Simulation summary

DFT-PBE gives VFe (Pm-3m) a net magnetic moment μ of 0.4 μ_B/atom. As measured, it has a saturation moment per atom of 0.49 μB (CuZn type, 0 K, ordered state). B3LYP gives NiAs-type manganese selenide a net magnetic moment μ of 0.0 μ_B/atom. DFT-r2SCAN predicts that trigonal K3Mn2VO8 (P-3m1) has a net magnetic moment μ of 0.4 μ_B/atom. DFT-HSE06 predicts that tetragonal CsNdO2 (I41/amd) has a net magnetic moment μ of 0.8 μ_B/atom. optB88-vdW predicts that monoclinic VPtS2Se2 (C2/m) has a net magnetic moment μ of 0.2 μ_B/atom. DFT-PBEsol gives hcp nickel ((0001) biaxial strain, ε = -1.5%) a net magnetic moment μ of 0.6 μ_B/atom. In experiments on unstrained Ni (Fm-3m), the saturation moment per atom is 0.6 μB (bulk value). DFT-PBE predicts that rhombohedral RuCo3GeSi3 (R3) (+0.8% [11-20] uniaxial strain) has a net magnetic moment μ of 0.1 μ_B/atom. DFT-PBE predicts that orthorhombic Fe3Co4Pd5 (Pmmm) (using the Fe3Co4Ni5 cell parameters) has a net magnetic moment μ of 1.4 μ_B/atom. PBE+D3(BJ) predicts that hexagonal WTi2ReS8 (P-6m2) (under biaxial strain of +1.6% in the (0001) plane, other dimensions fixed) (remark: doubtful: the cells may be in different spin or electronic states, so their differences needn't come from the stated change) has a net magnetic moment μ of 0.0 μ_B/atom. DFT-PBEsol predicts that monoclinic Sc2BiFeO6 (Cm) ((001) biaxial strain, ε = -1%) has a net magnetic moment μ of 0.5 μ_B/atom. DFT-r2SCAN predicts that monoclinic Fe7Co (P2/m) (-3% [010] uniaxial strain) has a net magnetic moment μ of 2.5 μ_B/atom. PW91 gives rhombohedral Mn3CuO4 (R-3m) a net magnetic moment μ of 1.7 μ_B/atom. DFT-HSE06 gives NiO (Fm-3m) (remark: not the ground state) a net magnetic moment μ of 1.0 μ_B/atom. DFT-PBEsol gives hexagonal Ti6VSiC4 (P-6m2) a net magnetic moment μ of 0.0 μ_B/atom. DFT (LDA) gives tetragonal Ni2CoPd (P4/mmm) (remark: doubtful) a net magnetic moment μ of 0.8 μ_B/atom. PBE+U predicts that monoclinic V2CrO3F6 (Cc) has a net magnetic moment μ of 0.3 μ_B/atom. PBE+U predicts that cubic SrVO3 (Pm-3m) (remark: doubtful) has a net magnetic moment μ of 0.2 μ_B/atom. DFT-r2SCAN predicts that triclinic Ti2CrFeO6 (P1) has a net magnetic moment μ of 0.0 μ_B/atom. DFT-r2SCAN gives hexagonal GeCr3MnO7 (P63) a net magnetic moment μ of 0.0 μ_B/atom. PBE+U gives triclinic CdNiCr2O6 (P1) a net magnetic moment μ of 0.6 μ_B/atom. DFT-r2SCAN gives orthorhombic KAuFeF5 (Imma) a net magnetic moment μ of 0.0 μ_B/atom. DFT-PBE predicts that a 2D sheet of VSnSe3S (in-plane εxx = εyy = +0.8%) has a net magnetic moment μ of 0.1 μ_B/atom. DFT-PBE gives cubic ZnMn2Se4 (Fd-3m) a net magnetic moment μ of 1.1 μ_B/atom. DFT-PBE gives tetragonal BaMnSb2 (I4/mmm) ((001) biaxial strain, ε = +1.2%) (remark: not the ground state) a net magnetic moment μ of 1.0 μ_B/atom.